Computed values

[DFT-PBE] bismuth phosphide (Bi4P) (#139): heat of formation = 0.25 eV/atom
[DFT-PBE] silver copper chloride (AgCuCl2) (#166): heat of formation = -0.33 eV/atom
[DFT-r2SCAN] intermetallic AlNbRu2 (#123): heat of formation = -0.63 eV/atom
[PBE+U] cesium potassium iron oxide (CsK7Fe2O6) (#12): heat of formation = -1.44 eV/atom
[DFT-PBEsol] PdPtSbNa (#156) (remark: doubtful: it includes the strain energy of another functional's geometry): heat of formation = -0.10 eV/atom
[DFT-PBEsol] ZrCa2GeO6 (#38): heat of formation = -2.76 eV/atom
[DFT-PBE] nickel cobalt boride (NiCoB2) (#11) (remark: doubtful: it includes the strain energy of another functional's geometry): heat of formation = -0.34 eV/atom
[MACE-MPA-0+D3(BJ) (machine-learned potential)] K3Cl2I (#187): heat of formation = -2.00 eV/atom